Calculated properties

At the r2SCAN level, FeTiP [P-62m] shows an enthalpy of formation of -0.94 eV/atom.
According to PBEsol, Sr2GaSbP [P21/m] has an average volume per atom of 29.1 Å^3/atom.
According to PET-OMat-S (machine-learned potential), TiFe2Rh [F-43m] has an enthalpy of formation of -0.32 eV/atom.
At the HSE06 level, a Ca-for-Pb substitution in rock-salt PbSe (1 in 16) shows a calculated largest energy gap near the Fermi level of 0.838 eV and a calculated energy gap between occupied and unoccupied states of 0.838 eV. In the lab, undoped PbSe (Fm-3m) shows a band gap of 0.27 eV (approximate).
According to PBEsol, a Bi-for-Te substitution in HgCd2Se2Te [Imm2] (1 in 5) has an energy of substitution of 1.61 eV.
According to r2SCAN+SOC, La2Zn6SiGe [Amm2] has an average volume per atom of 19.0 Å^3/atom.
At the SOGGA level, Zr8CN2(0 0 1) surface [C2/m] (9.7 Å film) shows a density of states within about 0.2 eV of the Fermi energy of 1.133 states/eV per atom.
At the HSE06 level, InGa3AsSb3 [Amm2] shows a unit-cell parameter a of 4.336 Å, a b-axis lattice constant of 8.650 Å, a lattice constant c of 12.28 Å, a density of 5.511 g/cc, an avg. NN distance r_NN of 2.585 Å and an average bond length from As to its 4 closest atoms of 2.575 Å.
According to SG4, WV8(1 0 0) surface [I4/mmm] (8.9 Å film) has a density of states within about 0.2 eV of the Fermi energy of 1.233 states/eV per atom.
According to HSE06, Ge substituting for Cu (12-fold site) in Ti3Cu3O [Fd-3m] (1 in 12) (remark: doubtful: the average over energy may be far from the value at the Fermi level itself, and can even change the other way) has a density of states within about 0.4 eV of the Fermi energy of 0.600 states/eV per atom.
According to r2SCAN+SOC, a neutral Al monovacancy in Al2AuTi [P4/mmm] (32-atom cell) has a density of states within about 0.4 eV of the Fermi energy of 0.495 states/eV per atom.
At the r2SCAN level, the (101) surface of CaFe2Si2 [I4/mmm] (10.8 Å film) shows a net magnetic moment μ of 0.78 Bohr magnetons per atom.
According to LDA, CaAs(10-10) surface [P-62m] (18.0 Å film) has a work function φ of 2.98 eV.
According to HSE06, an Ir-for-Sn substitution in hexagonal SnTi3 (1 in 6) has an energy of substitution of -0.05 eV.
According to r2SCAN, a Si-for-N substitution (6-fold site) in Mg3BN3 [P4/mmm] (1 in 24) has a unit-cell parameter a of 3.126 Å, a lattice constant c of 7.965 Å, an average distance from the impurity site to the 6 nearest atoms of 2.423 Å and a ΔV/V (per-atom volumes) of 4.278 %.
At the HLE17 level, a (001) film of ZnMg2O3 (about 13 Å thick ({100} on the underlying cubic axes), with Cu for the outermost Zn) shows a density of states within about 0.2 eV of the Fermi energy of 0.383 states/eV per atom.